Crystal & Symmetry & Functional & Remark & Formation energy per atom [eV atom⁻¹] \\
\hline
ScB$_3$N$_4$ & Pm, monoclinic & LDA & doubtful: it includes the strain energy of another functional's geometry & -1.51 \\
beryllium copper gallium sulfide Be$_2$CuGaS$_4$ & I$\bar{4}$2m, tetragonal & PBEsol & - & -0.84 \\
cesium barium strontium fluoride Cs$_2$BaSrF$_6$ & Fm$\bar{3}$m, cubic & AM05 & doubtful: it includes the strain energy of another functional's geometry & -3.32 \\
InAlB2P4 & Pmm2 & r2SCAN+D3(BJ) & doubtful: it includes the strain energy of another functional's geometry & -0.18 \\